DFT results

[HISS] near-interface Ge dangling bond with three Ge back-bonds at GeO₂/Ge(001), distance from interface 1 into the Ge: 0.8 Å (remark: one site in one model; the same calculation in HSE06 failed its lab check on Si and SiC): E(0/-1) − EV, with EV of Ge = 0.32 eV
[HSE] interstitial H near the interface of pseudomorphic Ge on Si(001), 2.7 Å into the Si from interface 1, bonded to 1 Ge + 1 Si at charge +1, bonded to 1 Si at charge -1 (remark: one site in one model; one charge is only metastable; this method missed its lab check): E(0/-1) − EV, with EV of Ge = -0.53 eV, depth of the (0/-1) transition level below the Ge conduction band edge = 0.97 eV, E(0/-1) − EV, with EV of Si = 0.43 eV, depth of the (0/-1) transition level below the Si conduction band edge = 0.69 eV